DFT results

rhombohedral GaGeSb in R3̄m, no. 166, (112̄0) surface plane, d_slab = 8.4 Å; GGA-PBEsol; γ_surf 0.70 J/m²